* YNi<sub>4</sub>Sb<sub>2</sub> in P4<sub>2</sub>/mnm, neutral yttrium vacancy (V<sub>Y</sub>), 28 atoms per supercell: rev-vdW-DF2 DOS within ~0.4 eV of E<sub>F</sub> 0.869 states/eV per atom
* Zr<sub>3</sub>Pt<sub>2</sub>PdAlIn<sub>2</sub> in Amm2: r2SCAN ΔE<sub>f</sub> -0.93 eV per atom
* Ba<sub>2</sub>N<sub>2</sub>F in C2/c, (0 1 0) surface plane, film thickness 4.1 Å: r2SCAN+SOC DOS within ~0.2 eV of E<sub>F</sub> 0.447 states/eV per atom
* HfSi2C3 in Imm2, (100) surface, 6.4 Å film: r2SCAN surface energy 2.10 J/m2
* SrCaS<sub>2</sub>O<sub>8</sub> in P-3m1, oxygen-site chlorine (Cl<sub>O</sub>) (1-fold site), site fraction 1/24: PBE0 (remark: doubtful) calculated widest DOS gap near the Fermi level E<sub>F</sub> 3.154 eV
* Cs<sub>2</sub>LaAgI<sub>6</sub>, film with its surfaces parallel to the (10-10) planes, thickness of about 7 Å, with substitution of the outermost I by Cl: HSEsol electron affinity (EA) 1.91 eV
* YTeBr in Pmmn, 2D sheet, 1-layer: mBEEF calculated band-gap energy 1.96 eV
* MoSi<sub>3</sub>C<sub>4</sub> in Pmm2, silicon-site gallium (Ga<sub>Si</sub>) (site 2 of 2), with 16.7% gallium: r2SCAN lattice parameter along the a axis 3.112 Å, b-axis length 6.307 Å, c 4.596 Å, mean dopant–neighbour distance over the 4 closest atoms 2.008 Å, relative change in mean atomic volume 2.510 %
* Mg<sub>2</sub>Zn<sub>2</sub>S<sub>3</sub>Se in Pm, neutral magnesium vacancy (V<sub>Mg</sub>) (next to 4 S), supercell size: 32 atoms, reference: pure elements: PBEsol defect formation energy 5.78 eV
* SrAg<sub>4</sub> in I4/mmm, (1 0 0) surface plane, film thickness 6.4 Å: HISS+SOC WF 3.49 eV
* SrAs in P-6m2, (11-20) surface, 12.0 Å film: HSE06 calculated band-gap energy 0.25 eV
* KLaSSe in R3m: PET-MAD-S 1.6 (machine-learned potential) cell volume per atom 30.5 Å³ per atom
* 2H-MoTe2 in P63/mmc, Ge substituting for Mo, 1 in 8: r2SCAN+rVV10 lattice parameter along the a axis 3.616 Å, c 14.01 Å, mean dopant–neighbour distance over the 6 closest atoms 2.821 Å, relative change in mean atomic volume 2.369 %
* In2SeS in P63mc, sheet, 4 layers: PBEsol+D3(BJ) electron affinity (EA) 4.74 eV
* NbPd3Au5 in Imm2: r2SCAN ρ 15.51 g/cc, nearest-neighbor distance averaged over all atoms 2.783 Å, lattice parameter along the a axis 3.955 Å, b-axis length 8.797 Å, c 8.597 Å, mean Pd–neighbor distance (12 nearest neighbors) 2.865 Å
* SrScCuSeTe<sub>2</sub> in Cmcm, (1 1 0) surface plane, film thickness 4.0 Å: HSE06 electron affinity (EA) 3.50 eV
* Al<sub>7</sub>P<sub>2</sub>As<sub>3</sub>Sb<sub>2</sub> in R3m, neutral phosphorus vacancy (V<sub>P</sub>) (site 2 of 2), supercell size: 56 atoms, reference: pure elements: LDA (remark: doubtful: it includes the strain energy of another functional's geometry) defect formation energy 3.59 eV
* Cu<sub>2</sub>ZnI<sub>4</sub> in I-42m, (1 0 1) surface plane, film thickness 15.9 Å: r2SCAN ionization potential (IP) 5.41 eV
* Hf<sub>4</sub>Co<sub>7</sub>Si<sub>6</sub> in Im-3m, cobalt-site gold (Au<sub>Co</sub>) (6-fold site), site fraction 1/14: v2-sregTM DOS within ~0.4 eV of E<sub>F</sub> 0.576 states/eV per atom
* V<sub>3</sub>Rh<sub>2</sub>Pt<sub>3</sub> in Pm: MACE-MPA-0 (machine-learned potential) cell volume per atom 14.3 Å³ per atom
* Mn<sub>8</sub>Co in I4/mmm, (1 0 1) surface plane, film thickness 6.2 Å: PBEsol (remark: doubtful) surface energy 3.46 J/m2
* Ta<sub>5</sub>Mn<sub>4</sub>Fe in P4/mmm: r2SCAN (remark: doubtful) DOS within ~0.2 eV of E<sub>F</sub> 0.354 states/eV per atom
* YScN<sub>2</sub> in Cmmm, nitrogen-site phosphorus (P<sub>N</sub>) (site 4 of 4), site fraction 1/24: PBEsol substitution energy E<sub>sub</sub> 2.57 eV
* LiFeO<sub>3</sub> in Pnna: HSE06 (remark: not the ground state) largest on-site spin moment 2.669 μB